Calculated properties

Within r2SCAN meta-GGA, monoclinic ordered LaIn0.5Al0.5O3 (P21/c) is found to have a stiffness matrix element C11 of 303 GPa, a stiffness matrix element C12 of 126 GPa, a stiffness matrix element C13 of 133 GPa, a stiffness matrix element C22 of 249 GPa, a stiffness matrix element C23 of 112 GPa and a stiffness matrix element C33 of 273 GPa.

orthorhombic MgRhAl4 (Pmma) was studied in r2SCAN meta-GGA, where its unscreened Drude plasma frequency ħω_p equals 4.48 eV, its minimum unscreened ħω_p over polarizations equals 3.51 eV, its lowest bulk plasmon energy equals 16.40 eV, its solar absorptance of an opaque sample equals 38 %, its luminous transmittance T_lum for a 10 nm thin film equals 12 % and its hyperbolic spectral bandwidth Δ(ħω) equals 0.00 eV.

monoclinic Pr2Co2Al (C2/c) was studied in r2SCAN meta-GGA, where its DOS(E_F) equals 0.74 per eV per atom.

Within r2SCAN meta-GGA, tetragonal Zr8CuAg3 (P4/mmm) is found to have a volume of 20.8 Å³ per atom.

Within r2SCAN meta-GGA, tetragonal Mg2MoRh3 (P4/mmm) is found to have a Mo 4d contribution to N(E_F) in states per eV per Mo atom of 1.14 and a Rh 4d contribution to N(E_F) in states per eV per Rh atom of 0.66.

monoclinic MgMn2AsO4 (C2/c) was studied in r2SCAN+U, where its absolute value of the nuclear quadrupole coupling constant of arsenic equals 251 MHz and its max. NQR freq. (As) equals 126 MHz.

Within r2SCAN meta-GGA, orthorhombic CoAl3 (Pnma) is found to have an absorption cross section per unit volume of a small sphere in water from 400 to 700 nm of 8.9 μm²/μm³ and an absorption cross section per unit volume of a small sphere in water from 700 to 1350 nm of 4.3 μm²/μm³.

tetragonal YIr2Sn2 (P4/nmm) was studied in r2SCAN meta-GGA, where its Drude plasma frequency equals 3.69 eV, its RMS Fermi velocity equals 4.60 ×10⁵ m/s, its electrical resistivity times electron MFP equals 18.2 ×10⁻¹⁶ Ω m², its lowest Drude plasma frequency equals 2.43 eV, its ω_p,max equals 4.17 eV and its resistivity scaling figure of merit ρλ for the best axis equals 14.4 ×10⁻¹⁶ Ω m².